Computed values

K2BaSnI6 (space group R3) (+1.6% uniaxial strain along [11-20]) was studied in DFT-PBEsol, where its lowest optical phonon at the zone centre (negative if imaginary) equals 26.27 cm⁻¹.